Task: estimate the r²SCAN result for Co4 Ni3 Pd3 in P3m1 (under uniaxial strain of -1% in the [11-20] direction).
Answer: computed bandgap energy 0.0 eV

Q: What does PET-OMat-S (machine-learned potential) give for Sc2CS in P-4m2?
A: The shear modulus (VRH average) is 28.37 GPa, the VRH-averaged elastic modulus E is 76.71 GPa, the elastic stiffness coefficient c11 is 144.8 GPa, the elastic stiffness coefficient c12 is 36.73 GPa, the elastic stiffness coefficient c13 is 72.08 GPa and the elastic stiffness coefficient c33 is 128.0 GPa.

Q: What does SOGGA give for Pb2Mn2STe3 in C2/m (on the lattice of Pb2Cd2STe3)?
A: The maximum local spin moment is 4.368 μB.

Q: What does HSE06+D3 give for ordered GaTe0.5Se0.5 in P3m1?
A: The atomic volume is 28 Å³ per atom.

Task: estimate the rev-vdW-DF2 result for YOCl in R-3m.
Answer: m_e* 1.29 m₀

Q: What does WC give for ordered Si2.5Ge1.5C in R3m?
A: The N(E) within ~0.2 eV of E_F is 0.129 states/eV per atom.

Task: estimate the r²SCAN result for Na2MnSnO4 in P2/m (no spin).
Answer: N(E) within ~0.4 eV of E_F 0.669 states/eV per atom and E − E_FM (FM-initialized reference) 2603 meV per Mn atom

Task: estimate the HSE result for Sr2PdPtAu2Al4 in Amm2.
Answer: computed bandgap energy 0.0 eV

Task: estimate the DFT-LDA result for Al2 Co1 Si2 in C2/m (remark: doubtful: it includes the strain energy of another functional's geometry).
Answer: formation enthalpy -0.4 eV/atom

Task: estimate the GGA-PBEsol result for Ti2NiLi5 in I4/mmm (remark: doubtful: the cell is unstable against strain in DFT).
Answer: elastic stiffness coefficient c11 41.58 GPa, elastic stiffness coefficient c12 83.61 GPa, elastic stiffness coefficient c13 22.32 GPa, elastic stiffness coefficient c33 71.45 GPa and elastic stiffness coefficient c44 21.37 GPa

Task: estimate the HSE result for Ag1 B1 C4 N3 P1 in R3m (under uniaxial strain of +2.4% in the [11-20] direction).
Answer: computed minimum direct band gap 5.208 eV, energy relative to the unstrained structure 0.435 meV atom⁻¹ and uniaxial tensile stress (negative in compression) 0.346 GPa

Task: estimate the GGA-PBEsol result for infinite-layer LaNiO2 (under 15 GPa).
Answer: N(E) within ~0.2 eV of E_F 0.307 states/eV per atom, average band velocity magnitude at E_F 5.089 10⁵ m/s and maximum local spin moment 0.080 μB

Task: estimate the HISS result for Al4 Cu1 Ge2 Sc1 in R-3m.
Answer: atomic volume 18 Å³ per atom

Q: What does r²SCAN-L give for antiperovskite Ca3SnO in Pm-3m (+1.5% uniaxial strain along [111])?
A: The energy relative to the unstrained structure is 1.715 meV atom⁻¹ and the uniaxial tensile stress (negative in compression) is 1.870 GPa.

Task: estimate the HSE result for Al1 Nb3 Ti1 W3 in R3 (under uniaxial strain of +0.75% in the [11-20] direction).
Answer: N(E) within ~0.2 eV of E_F 0.392 states/eV per atom, energy relative to the unstrained structure 0.806 meV atom⁻¹ and uniaxial tensile stress (negative in compression) 2.077 GPa

Q: What does GGA-PBEsol give for ordered Al0.5Ga0.5B2 in C2/m?
A: The formation enthalpy is 0.1 eV/atom.

Task: estimate the GGA-PBEsol result for Sr4SSe3 in Cmmm.
Answer: bulk modulus K 47 GPa

Task: estimate the GGA-PBEsol result for Mn3 Zr5 in P4/mmm (in the Ta5Mn3 lattice).
Answer: N(E) within ~0.2 eV of E_F 0.904 states/eV per atom

Task: estimate the DFT-LDA result for Ag1 Al3 Cu3 in R3.
Answer: N(E) within ~0.4 eV of E_F 0.301 states/eV per atom

Task: estimate the r²SCAN+D3(BJ) result for Re3 S5 Ta1 Te3 in Pm.
Answer: average distance from the Re site to the atoms in its nearest-neighbour shell 2.401 angstrom

Task: estimate the r²SCAN result for NaBe2Zn2P3 in R3m (R3m order with 50% unlike pairs).
Answer: computed bandgap energy 0.5 eV

Task: estimate the HSE result for O4 Pb1 Pt1 in P2/m (remark: doubtful: it includes the strain energy of another functional's geometry).
Answer: formation enthalpy -0.6 eV/atom

Q: What does MEAM (force field) give for Co8 Ti1 in I4/mmm (remark: without LO-TO splitting)?
A: The highest optical phonon frequency at Γ is 291 cm-1.

Task: estimate the DFT-LDA result for Fe2 Ni9 Pb1 in P4/mmm (remark: doubtful: it includes the strain energy of another functional's geometry).
Answer: formation enthalpy 0.0 eV/atom